Compound	Symmetry	Functional	Result
monoclinic Hf8Sb2As	C2/m, no. 12	r²SCAN	orbital-resolved DOS at E_F for Hf 5d (eV⁻¹ per Hf atom) 0.74; orbital-resolved DOS at E_F for Sb 5s (eV⁻¹ per Sb atom) 0.017; orbital-resolved DOS at E_F for Sb 5p (eV⁻¹ per Sb atom) 0.11; orbital-resolved DOS at E_F for As 4s (eV⁻¹ per As atom) 0.005; orbital-resolved DOS at E_F for As 4p (eV⁻¹ per As atom) 0.18
Pt2AuAl2	P4/mbm	r²SCAN	orbital-resolved DOS at E_F for Pt 5d (eV⁻¹ per Pt atom) 0.14; orbital-resolved DOS at E_F for Au 5d (eV⁻¹ per Au atom) 0.064; orbital-resolved DOS at E_F for Al 3p (eV⁻¹ per Al atom) 0.19